Calculated properties

- tetragonal Rh<sub>5</sub>IrAs<sub>3</sub> in I-4m2, (103) face: RPBE (remark: on the Rh2Ir side of (103), next to Ir) RPBE dissociative adsorption energy of H<sub>2</sub> (adjacent fragments) -0.51 eV
- rhombohedral Rh<sub>2</sub>PtSn in R-3m, (0001) face: RPBE (remark: on (0001), next to Pt) RPBE dissociative adsorption energy of H<sub>2</sub> (adjacent fragments) -0.40 eV
- NaSrPd4Si4 in P4/mmm, (001) surface: RPBE (remark: on (001), next to Si) RPBE dissociative adsorption energy of H<sub>2</sub> (adjacent fragments) -0.18 eV
- tetragonal Ru<sub>4</sub>Zn<sub>2</sub>Si<sub>3</sub> in I4/mmm, (001) face: RPBE (remark: on (001), next to Ru and Zn) RPBE dissociative adsorption energy of H<sub>2</sub> (adjacent fragments) 0.71 eV
- monoclinic Ni<sub>3</sub>Ge<sub>2</sub>Si in P2<sub>1</sub>/c, (100) face: RPBE (remark: on (100), next to Ge and Ni) RPBE dissociative adsorption energy of H<sub>2</sub> (adjacent fragments) 0.67 eV
- orthorhombic BaSiN<sub>2</sub> in Cmce, (010) face: RPBE (remark: on (010), nearest to Ba and N) RPBE dissociative adsorption energy of H<sub>2</sub> (adjacent fragments) -0.24 eV
- monoclinic Ru<sub>3</sub>Ga in C2/m, (001) face: RPBE (remark: on (001), next to Ru) RPBE dissociative adsorption energy of H<sub>2</sub> (adjacent fragments) -0.33 eV
- monoclinic CuNi<sub>40</sub>IrTe<sub>32</sub> in Pm, (001) face: RPBE (remark: on the CuIrTe6 side of (001), next to Ir) RPBE dissociative adsorption energy of H<sub>2</sub> (adjacent fragments) -0.22 eV
- KBa7Ni9Ru3Zn4GeAs15 in Pmm2, (001) surface: RPBE (remark: on the first side of (001), next to Ge) RPBE dissociative adsorption energy of H<sub>2</sub> (adjacent fragments) 0.28 eV
- orthorhombic Cu<sub>4</sub>ZnAl in Amm2, (100) face: RPBE (remark: on the Cu2Zn side of (100), next to Cu and Zn) RPBE dissociative adsorption energy of H<sub>2</sub> (adjacent fragments) 0.59 eV
- Pt2GeSi in Pmn21, (101) surface: RPBE (remark: on the Si side of (101), next to Si) RPBE dissociative adsorption energy of H<sub>2</sub> (adjacent fragments) -1.15 eV
- tetragonal K<sub>2</sub>OsO<sub>4</sub> in I4/mmm, (001) face: RPBE (remark: on (001), next to O) RPBE dissociative adsorption energy of H<sub>2</sub> (adjacent fragments) -0.68 eV
- orthorhombic ThCoGe<sub>2</sub> in Cmcm, (131) face: RPBE (remark: on (131), next to Co and Th) RPBE dissociative adsorption energy of H<sub>2</sub> (adjacent fragments) -0.21 eV
- tetragonal Ni<sub>7</sub>Pt<sub>4</sub>Te in I4/mmm, (001) face: RPBE (remark: on (001), next to Ni and Pt) RPBE dissociative adsorption energy of H<sub>2</sub> (adjacent fragments) 0.63 eV
- NiAs-type CoSb, (10-11) face: RPBE (remark: on (10−11), next to Co) RPBE dissociative adsorption energy of H<sub>2</sub> (adjacent fragments) 0.29 eV